When neutral V$_\text{Cu}$ (site 1 of 3) in PtPd$_4$Cu$_3$ [Pmma, orthorhombic] (32-atom simulation cell) is calculated with DFT (r2SCAN), the avg. 1NN radial relaxation around the defect (+ outward, − inward) is -0.017 Å and the maximum atomic displacement in the host lattice is 0.056 Å. When neutral Vac$_\text{V}$ in Ta$_3$TiVC$_5$ [R3m, rhombohedral] (40-atom simulation cell) is calculated with DFT (r2SCAN), the avg. 1NN radial relaxation around the defect (+ outward, − inward) is 0.050 Å and the maximum atomic displacement in the host lattice is 0.074 Å.